Zr2Ni2AlBi (space group I-42d) (at 600 K) was studied in DFT (r2SCAN), where its frequency below which heat is carried (50%) equals 59 cm-1 and its frequency below which heat is carried (90%) equals 124 cm-1.

ordered SnSe0.5S1.5 (space group Cm) (at 600 K) was studied in r2SCAN+rVV10, where its frequency below which heat is carried (50%) equals 48 cm-1 and its frequency below which heat is carried (90%) equals 113 cm-1.